DFT results

outward diffusion of O at the Al-terminated Al3Ta(110) surface, 1.4 O atoms/nm², from its most stable site up to 2.15 Å deep to that on the surface
functional: r2SCAN+rVV10 + harmonic transition-state theory on rescaled rev-vdW-DF2 geometries and vibrations
remark: not checked against measurements
base-10 logarithm of the rate constant in s⁻¹ at 200 °C: 5.3
base-10 logarithm of the rate constant in s⁻¹ at 300 °C: 6.6
base-10 logarithm of the rate constant in s⁻¹ at 400 °C: 7.6

upward diffusion of subsurface oxygen at the Al/Sc-terminated (111) facet of Al3Sc, O coverage 1.1 nm⁻², lowest-energy subsurface site (depth ≤ 2.15 Å) → lowest-energy adsorption site
functional: RPBE + harmonic transition-state theory on rescaled rev-vdW-DF2 geometries and vibrations
remark: not checked against measurements
base-10 logarithm of the rate constant in s⁻¹ at 200 °C: 9.1
base-10 logarithm of the rate constant in s⁻¹ at 300 °C: 9.8
base-10 logarithm of the rate constant in s⁻¹ at 400 °C: 10.2

hydrogenated amorphous silicon carbide (SiC:H) with 42% H (modelled as Si40C44H60), reaction Si-H + HCl → Si-Cl + H2 of one molecule with one Si-H bond, at one 1.48 Å bond picked as typical, with the attacked Si bonded to H at 1.48, C at 1.85, C at 1.87 and C at 1.89 Å, and the leaving H to 1 Si
functional: transition-state theory on r2SCAN+rVV10
remark: not checked against measurements; the glass is a bond-switching model; may be several orders of magnitude too high; no tunnelling or back reaction
intrinsic rate constant at 25 °C with the molecule in place at the bond (log10 of the value in s⁻¹): -15.3
log10 per-bond rate (s⁻¹, equilibrated with 1 bar of gas, 25 °C): -24.1

inward transport of oxygen atoms at the (110)-oriented niobium surface, O areal density 1.6 nm⁻², from the energetically preferred site in the top 2.15 Å to that 2.15–4.3 Å below the surface
functional: r2SCAN+rVV10 + harmonic transition-state theory on rescaled rev-vdW-DF2 geometries and vibrations
base-10 logarithm of the rate constant in s⁻¹ at 200 °C: 2.5
base-10 logarithm of the rate constant in s⁻¹ at 300 °C: 4.3
base-10 logarithm of the rate constant in s⁻¹ at 400 °C: 5.6

hydrogenated amorphous silicon carbonitride (SiCN:H) with 39% H (modelled as Si36N22C28H54), reaction Si-H + CH3OH → Si-OCH3 + H2 of one molecule with one Si-H bond, at one 1.5 Å bond picked for a low transition state, with the attacked Si bonded to 2 H, 1 N and 1 C, and the leaving H to 1 Si
functional: transition-state theory on r2SCAN+rVV10
remark: not checked against measurements; the glass is a bond-switching model; may be several orders of magnitude too high; no tunnelling or back reaction
intrinsic rate constant at 25 °C with the molecule in place at the bond (log10 of the value in s⁻¹): -12.1
log10 per-bond rate (s⁻¹, equilibrated with 1 bar of gas, 25 °C): -12.1

inward hopping of N at the Al termination of RuAl(100), N areal density 1.4 nm⁻², from the energetically preferred site in the top 2.15 Å to that 2.15–4.3 Å below the surface
functional: r2SCAN+rVV10 + harmonic transition-state theory on rescaled rev-vdW-DF2 geometries and vibrations
remark: not checked against measurements
base-10 logarithm of the rate constant in s⁻¹ at 200 °C: -7.8
base-10 logarithm of the rate constant in s⁻¹ at 300 °C: -4.1
base-10 logarithm of the rate constant in s⁻¹ at 400 °C: -1.5

inward transport of nitrogen atoms at the (111)-oriented iridium surface, adsorbed nitrogen at 10.3 atoms per nm² (6 per cell), only the most loosely bound atom leaving the adlayer, from its most favorable surface site to its most favorable site at most 2.15 Å below the surface
functional: r2SCAN+rVV10 + harmonic transition-state theory on rescaled rev-vdW-DF2 geometries and vibrations
remark: not checked against measurements; metastable, as a structure with two adatoms bonded lies lower
base-10 logarithm of the rate constant in s⁻¹ at 200 °C: -16.9
base-10 logarithm of the rate constant in s⁻¹ at 300 °C: -11.7
base-10 logarithm of the rate constant in s⁻¹ at 400 °C: -8.0

outward diffusion of B at the Al/Ni-terminated NiAl(110) surface, 1.4 B atoms/nm², from its most stable site up to 2.15 Å deep to that on the surface
functional: rev-vdW-DF2 + harmonic transition-state theory
remark: not checked against measurements
base-10 logarithm of the rate constant in s⁻¹ at 200 °C: 11.4
base-10 logarithm of the rate constant in s⁻¹ at 300 °C: 11.7
base-10 logarithm of the rate constant in s⁻¹ at 400 °C: 11.9